DFT results

- GaN, defect pair of a H interstitial and a Fe-for-Ga substitution, N↑ − N↓ equivalent to 5 μB at q = +1 and 4 μB at q = 0, higher-lying local minimum at q = +1: DFT-r2SCAN configuration coordinate displacement ΔQ for the +1/0 transition 4.18 amu^½ Å, maximum atomic displacement between charge states +1 and 0 1.00 angstrom
- Hf0.5Zr0.5O2:Ba (Pca2₁, 3.12% cation-site substitution, 1.56% of O sites vacant for charge balance), Zr16Hf15BaO63 SQS supercell, one configuration, matched to the polar phase's (001) plane at +1% biaxial strain, own lowest-energy orientation: r2SCAN+rVV10 effective CN of Ba 6.9, mean Ba bond length 2.601 angstrom, effective CN of Hf 6.6, mean Hf bond length 2.131 angstrom, effective CN of Zr 6.6, mean Zr bond length 2.146 angstrom
- cubic Al2La (Fd-3m), aluminum atoms randomly occupying lanthanum lattice sites, 5.9 defects per 100 lattice sites, i.e. 18% of the La sublattice: DFT-PBEsol typical d_NN(La–La) 3.48 angstrom, typical shortest La–Al distance for each La atom 3.23 angstrom, typical d_NN(Al–Al) 2.79 angstrom
- GaP, Re-for-Ga substitution, ground-state configuration in each charge state: DFT-HSE06 (remark: not checked against measurements) V_rel (q = 0) -1.8 Å^3, dE_f/dε for biaxial strain in the (001) plane, tension positive, q = 0 12 meV/%, ∂E_form/∂ε for [110] uniaxial loading with free lateral relaxation, tensile strain positive, charge 0 6 meV/%
- Si (Fd-3m), cleavage through a sheet of P on Si sites in the (111) plane, 7.8 P per nm² or 1 per primitive cell of the plane, neutral cell, cut between atomic planes 2.36 Å apart: DFT-r2SCAN maximum atomic moment m_max at a rigid cleavage opening of 0.65 Å 0.11 Bohr magnetons, maximum atomic moment m_max at a rigid cleavage opening of 0.9 Å 0.16 Bohr magnetons, maximum atomic moment m_max at a rigid cleavage opening of 1.4 Å 0.23 Bohr magnetons, maximum atomic moment m_max at a rigid cleavage opening of 2.2 Å 0.26 Bohr magnetons, largest magnetic moment on any atom after complete rigid separation 0.26 Bohr magnetons
- bare Ir(111), ordered monolayer of the phosphonic acid C6H6F9O3P (R-PO(OH)2 → RPO3H* + ½ H2, R = 1H,1H,2H,2H-perfluorohexyl), 2.24 molecules per nm², 1 per cell: rev-vdW-DF2 (remark: this kind of calculation missed its lab check) monolayer thickness (top atom of the uncoated surface to top atom of the molecules, excluding H) 8.5 angstrom
- (0001) face of β-Si3N4 bearing 6.0 NH2 and 6.0 NH per 100 Å², reaction N-Zr(C5H5)(NMe2)2* + NH3 + NH3 → N-Zr(C5H5)(NH2)(NMe2)* + HNMe2 + NH3 (co-reactant's ligand exchange; following N-H* + ZrCp(NMe2)3 → N-Zr(C5H5)(NMe2)2* + HNMe2; the grafted Zr is bonded to one NH of the surface), 1.50 nm² supercell: HSE06-D3(BJ)//r2SCAN+rVV10 with a ωB97M-V cluster correction (remark: r2SCAN+rVV10 missed its lab check on barriers) activation energy E_a measured from the adsorbed state 0.89 eV, E_TS relative to the separated reactants 0.22 eV, reverse activation energy relative to the adsorbed products 0.61 eV, effective activation barrier E_eff (maximum height of any state above any preceding state, desorption included) 0.89 eV
- cubic ordered ZnSe0.25S0.75 (P-43m), C-for-S substitution, ordered phase of the alloy: DD-RSH-CAM (remark: a charge may not be stable) (4+/3+) defect level above the top of the valence band 0.24 eV, (4+/3+) defect level below the bottom of the conduction band 3.47 eV
- gas-phase dissociation Ru(acac)2(cod) → Ru(acac)(cod) + acac, acac: acetylacetonato, cod: 1,5-cyclooctadiene: ωB97M-V//ωB97X-D3(BJ) (remark: not checked against measurements) ΔE_diss(0 K) 2.99 eV
- bare m-WO3(001) surface, etch step Br2(g) → Br (on 1 O) + Br (on 1 W) (Br2 breaking its Br-Br bond), 1.08 nm² surface cell: r2SCAN+rVV10 q_Bader(W, reacting atom) at the TS 3.09 e, q_Bader(O, reacting atom) at the TS -0.87 e
- distorted form of the adsorbate-free c-TaN(100) surface, Cl atom (bonded to W, and to Ta of the surface; Cl-W 2.43 Å, Cl-surface Ta 2.41 Å; one of 2 alike) of intact adsorbed WCl5, adsorbed at a surface density of 0.65 × 10¹⁴ per cm²: PBEsol ΔSCF on r2SCAN+rVV10 geometries (remark: not checked against measurements; the thin slab distorts; the surface is metastable, as it has a lower form; the slab is probably too thin, so it may be 0.4 eV off) Cl 2p3/2 BE shift (after adding the work function of the surface without adsorbates, reference: Cl attached to H in HCl vapor) -4.38 eV
- hexagonal Co (P63/mmc), ledge along [0001] on the (10-10)-oriented surface, monolayer-high step on the unreconstructed (2-1-10) vicinal surface, 3.7 Å wide terraces with closely spaced top two planes, edge termination second lowest in PBEsol energy, with 5-fold coordinated Co as its least coordinated atom: DFT-PBEsol (remark: such dipoles came out smaller than the few measured ones) step dipole per period along the edge (positive values lower the work function) 0.312 D